First-principles data

transition-state theory on CCSD(T)//PBE0-D3(BJ) gives the gas-phase reaction In(iBu)3 → InH(iBu)2 + Me2C=CH2 (remark: not checked against measurements) a log10 of the high-pressure rate constant in s⁻¹ (200 °C) of -1.8, a log10 of the high-pressure rate constant in s⁻¹ (300 °C) of 0.8 and a log10 of the high-pressure rate constant in s⁻¹ (400 °C) of 2.6.
transition-state theory on ωB97M(2)//PBE0-D3(BJ) predicts that the gas-phase reaction In(NEtMe) → InH + MeN=CHMe (remark: not checked against measurements; the saddle lies below the separated products) has a log10 of the high-pressure rate constant in s⁻¹ (200 °C) of -0.3, a log10 of the high-pressure rate constant in s⁻¹ (300 °C) of 2.2 and a log10 of the high-pressure rate constant in s⁻¹ (400 °C) of 4.0.
transition-state theory on ωB97M(2)//PBE0-D3(BJ) gives the gas-phase reaction AsH2(NEtMe) → AsH + HNEtMe (remark: not checked against measurements; the products need a change of spin) a log10 of the high-pressure rate constant in s⁻¹ (200 °C) of -6.3, a log10 of the high-pressure rate constant in s⁻¹ (300 °C) of -2.9 and a log10 of the high-pressure rate constant in s⁻¹ (400 °C) of -0.4.
transition-state theory on ωB97M-V gives the gas-phase reaction Ti(vinyl)Cl3 → TiHCl3 + C2H2 (remark: not checked against measurements; the saddle lies below the separated products) a log10 of the high-pressure rate constant in s⁻¹ (200 °C) of -6.7, a log10 of the high-pressure rate constant in s⁻¹ (300 °C) of -3.2 and a log10 of the high-pressure rate constant in s⁻¹ (400 °C) of -0.7.
transition-state theory on ωB97M-V//PBE0-D3(BJ) gives the gas-phase reaction B(NiPr2)3 → B(NHiPr)(NiPr2)2 + propene (remark: not checked against measurements) a log10 of the high-pressure rate constant in s⁻¹ (200 °C) of -18.0, a log10 of the high-pressure rate constant in s⁻¹ (300 °C) of -12.4 and a log10 of the high-pressure rate constant in s⁻¹ (400 °C) of -8.4.
transition-state theory on CCSD(T)//PBE0-D3(BJ) predicts that the gas-phase reaction SnMe3(OiPr) → SnMe3(OH) + propene (remark: not checked against measurements) has a log10 of the high-pressure rate constant in s⁻¹ (200 °C) of -15.0, a log10 of the high-pressure rate constant in s⁻¹ (300 °C) of -9.9 and a log10 of the high-pressure rate constant in s⁻¹ (400 °C) of -6.4.
transition-state theory on CCSD(T)//PBE0-D3(BJ) gives the gas-phase reaction Zn(OtBu)2 → Zn(OH)(OtBu) + Me2C=CH2 (remark: not checked against measurements) a log10 of the high-pressure rate constant in s⁻¹ (200 °C) of -14.3, a log10 of the high-pressure rate constant in s⁻¹ (300 °C) of -9.3 and a log10 of the high-pressure rate constant in s⁻¹ (400 °C) of -5.7.
transition-state theory on PBE0-D3(BJ) predicts that the gas-phase reaction Zn(vinyl)2 → ZnH(vinyl) + C2H2 (remark: not checked against measurements) has a log10 of the high-pressure rate constant in s⁻¹ (200 °C) of -13.3, a log10 of the high-pressure rate constant in s⁻¹ (300 °C) of -8.6 and a log10 of the high-pressure rate constant in s⁻¹ (400 °C) of -5.3.